monoclinic Pd<sub>12</sub>SnBiAs<sub>2</sub> (palladium tin bismuth arsenide) (P2/m)
functional: SCAN+rVV10
remark: doubtful: it includes the strain energy of another functional's geometry
energy of mixing from Pd6BiAs and Pd6SnAs in the R-3m structure: 5.031 meV/atom